First-principles data

Compound & Symmetry & System & Functional & Remark & Result \\
\hline
C54-TiSi2 & - & - & GGA-PBE & - & longest Ti–neighbour distance in the first coordination sphere 2.785 Å \\
Ti3Nb & Imm2 & - & GGA-PBE & - & longest Ti–neighbour distance in the first coordination sphere 3.041 Å \\
Ti3Te4 & C2/m & +1% biaxial strain in the (001) plane & GGA-PBE & - & longest Ti–neighbour distance in the first coordination sphere 3.434 Å; strain along the (001) plane normal -0.538 % \\
BaCaTi2O6 & Imm2 & -3% uniaxial strain along [100], other dimensions held & GGA-PBE & doubtful & longest Ti–neighbour distance in the first coordination sphere 2.149 Å \\
Pb3ZrTi2O9 & Pmm2 & +0.5% biaxial strain in the (001) plane & GGA-PBEsol & - & longest Ti–neighbour distance in the first coordination sphere 2.021 Å; strain along the (001) plane normal -0.921 % \\
Hf2TiN3 & Immm & +1.5% biaxial strain in the (010) plane & GGA-PBEsol & - & longest Ti–neighbour distance in the first coordination sphere 2.239 Å; strain along the (010) plane normal -0.614 % \\
TiW3 & P2/m & -0.75% uniaxial strain along [001] & DFT-LDA & - & longest Ti–neighbour distance in the first coordination sphere 2.735 Å; mean transverse strain ε_trans 0.260 % \\
HfZrTi2O8 & C222 & - & GGA-PBEsol & - & longest Ti–neighbour distance in the first coordination sphere 1.976 Å \\
TiSnS4 & Imma & +1% uniaxial strain along [100] & GGA-PBE & - & longest Ti–neighbour distance in the first coordination sphere 2.492 Å; mean transverse strain ε_trans -0.213 % \\
Ti3Ni3Al2 & Pm & +2% uniaxial strain along [001] & GGA-PBEsol & - & longest Ti–neighbour distance in the first coordination sphere 3.109 Å; mean transverse strain ε_trans -0.543 % \\
TiWAl & Fmm2 & -0.8% uniaxial strain along [010] & GGA-PBEsol & - & longest Ti–neighbour distance in the first coordination sphere 3.293 Å; mean transverse strain ε_trans 0.209 % \\
HfTi3Si4 & P2_1/m & -0.75% uniaxial strain along [100] & r2SCAN meta-GGA & - & longest Ti–neighbour distance in the first coordination sphere 2.828 Å; mean transverse strain ε_trans 0.173 % \\
Ti3CrCN3 & Cm & -1% uniaxial strain along [001] & r2SCAN meta-GGA & - & longest Ti–neighbour distance in the first coordination sphere 2.171 Å; mean transverse strain ε_trans 0.221 % \\
TiMoPt2Ni2 & C2/m & +2% biaxial strain in the (001) plane & GGA-PBE & - & longest Ti–neighbour distance in the first coordination sphere 2.816 Å; strain along the (001) plane normal -2.162 % \\
NbTi3Si3Ge & Pm & -1% uniaxial strain along [100] & GGA-PBEsol & - & longest Ti–neighbour distance in the first coordination sphere 3.003 Å; mean transverse strain ε_trans 0.250 % \\
Ti4MoN5 & C2/m & -3% biaxial strain in the (001) plane & GGA-PBEsol & - & longest Ti–neighbour distance in the first coordination sphere 2.193 Å; strain along the (001) plane normal 2.261 % \\
Ba3Ti2O7 & Fmm2 & +2% biaxial strain in the (001) plane & GGA-PBEsol & - & longest Ti–neighbour distance in the first coordination sphere 2.111 Å; strain along the (001) plane normal -0.866 % \\
ZrTiSi2 & Pmn21 & - & GGA-PBE & - & longest Ti–neighbour distance in the first coordination sphere 2.784 Å \\
Ti3Mo5N8 & Pmm2 & - & r2SCAN meta-GGA & - & longest Ti–neighbour distance in the first coordination sphere 2.204 Å \\
TiNbO4 & Cmmm & -3% biaxial strain in the (100) plane & GGA-PBEsol & - & longest Ti–neighbour distance in the first coordination sphere 1.962 Å; strain along the (100) plane normal 1.115 % \\
NbWTi2O8 & Cm & -0.5% biaxial strain in the (001) plane & r2SCAN meta-GGA & - & longest Ti–neighbour distance in the first coordination sphere 2.172 Å; strain along the (001) plane normal 0.363 % \\
ZrTiNbN3 & Imm2 & - & GGA-PBE & - & longest Ti–neighbour distance in the first coordination sphere 2.217 Å \\
HfTiO4 & Pmmm & +2% biaxial strain in the (001) plane & r2SCAN meta-GGA & - & longest Ti–neighbour distance in the first coordination sphere 2.036 Å; strain along the (001) plane normal -0.750 % \\
ZrTiO4 & P2_1/m & at 3 GPa & r2SCAN meta-GGA & doubtful: the cell's symmetry or starting geometry may have kept it from a lower structure & longest Ti–neighbour distance in the first coordination sphere 2.163 Å; volumetric change -5.327 % \\